Simulation summary

DFT (r2SCAN) gives ordered Mg0.25Cd0.75Se0.25S0.25Te0.5 (Pm) a harmonic average of the effective mass of holes over crystal directions of 0.305 mₑ, a highest Γ-point phonon frequency of the simulation cell of 303.1 cm⁻¹ and a MgCd3Se2Te2–MgCd3S2Te2 mixing energy (Amm2 endmembers as reference) of 1.765 meV per atom.